DFT results

compound & space group & case & functional & remark & result & lab value \\
\hline
CsRbNa2SeS & Amm2 & - & PET-MAD-S 1.6 (machine-learned potential) & - & volume 30.5 A^3/atom & - \\
NTaTi & P4/nmm & - & r2SCAN & - & formation enthalpy -0.91 eV/atom & - \\
CoCu2Ta & Pmmn & - & r2SCAN & - & density of electronic states g(E) within roughly 0.2 eV on either side of the Fermi level 0.469 states/eV per atom & - \\
PbInAlF6 & P312 & - & r2SCAN & doubtful & average electron effective mass 1.71 m0 & - \\
GaGeMn & P4/nmm & -1% (001) biaxial strain & PBEsol & - & density of electronic states g(E) within roughly 0.2 eV on either side of the Fermi level 0.586 states/eV per atom; spin polarization near the Fermi level -55.60 %; largest local magnetic moment (spin contribution) 1.724 Bohr magnetons; strain energy Es 2.600 meV atom⁻¹; average in-plane stress (σxx + σyy)/2 (tensile > 0) -2.850 GPa & unstrained GaGeMn (Cu2Sb type, P4/nmm): ordered moment 1.66 μB (for Mn, M(I) site) \\
Hg2Mn3Se4Te & Imm2 & - & PBEsol & - & formation enthalpy -0.15 eV/atom & - \\
SnW5 & Cmmm & - & SCAN & - & density of electronic states g(E) within roughly 0.2 eV on either side of the Fermi level 0.716 states/eV per atom & - \\
Se5Te3V4 & Pm & - & PBEsol & - & calculated Eg 0.00 eV & - \\
As4CdGe2Zn & I-4 & - & CHGNet 0.3.0 (machine-learned potential) & - & volume 25.2 A^3/atom & - \\
BaHMgP & P4/nmm & constrained to the BaMgAsH lattice & r2SCAN & - & stiffness matrix element C33 46.00 GPa; stiffness matrix element C44 22.80 GPa; isotropic Poisson ratio (VRH) 0.207; polycrystalline longitudinal elastic wave velocity vl 4.428 km s⁻¹; shear sound speed (polycrystalline) 2.691 km s⁻¹; θD from elastic constants 310.6 K & - \\
C4HfSiZr2 & P3m1 & at 10 GPa & HSE06 & - & change in cell volume -5.416 % & - \\
Mg6O8Pb & Fm-3m & - & r2SCAN-L & doubtful & directionally averaged hole effective mass (harmonic mean) 1.539 m0 & - \\
Cr2N3Ti2 & I4/mmm & - & PBEsol & - & density of electronic states g(E) within roughly 0.2 eV on either side of the Fermi level 0.580 states/eV per atom & - \\
Al3Cu3Ru & R3m & - & HISS & - & volume 13.6 A^3/atom & - \\
BaCrNbO6Sr & F-43m & ferromagnetic order & PBEsol+SOC & - & largest local magnetic moment (spin contribution) 2.641 Bohr magnetons; maximum magnitude of the site-projected orbital moment 0.037 Bohr magnetons & - \\
Ge2NiPd & P2_1/m & - & PET-OMat-S (machine-learned potential) & without LO-TO splitting & ω_max(Γ) 243 1/cm & - \\
AgAuLa2Sn4 & Amm2 & - & HSE06 & - & formation enthalpy -0.57 eV/atom & - \\
barium borophosphate & P3_221 & - & HSE06 & - & calculated direct gap Eg,dir 7.580 eV; median of the optical transition energies 14.98 eV & - \\
HfCoGe & Pnma & +2.4% biaxial strain in the (001) plane & v2-sregTM & doubtful: the average over energy may be far from the value at the Fermi level itself, and can even change the other way & density of electronic states g(E) within roughly 0.4 eV on either side of the Fermi level 0.692 states/eV per atom & - \\
AlPt3 & Pm-3m & -0.8% (110) biaxial strain & vdW-DF3-opt2 & - & volume 14.7 A^3/atom & - \\
PdRuTi4 & P4/mmm & - & MACE-MPA-0 (machine-learned potential) & - & polycrystalline shear modulus in the Voigt-Reuss-Hill approximation 64.54 GPa; modulus of elasticity (Hill average) 171.6 GPa; stiffness matrix element C11 275.5 GPa; stiffness matrix element C12 105.8 GPa; stiffness matrix element C13 129.2 GPa; stiffness matrix element C33 232.7 GPa & - \\
HgMnZr2 & P4/mmm & at 7.5 GPa & HSE06 & - & volume 18.0 A^3/atom & - \\
CaPb2Te3 & Immm & - & r2SCAN & - & calculated Eg 1.48 eV & - \\
Fe2NiW & P4/mmm & +0.8% (001) biaxial strain & r2SCAN & - & net magnetization 0.51 μB/atom & - \\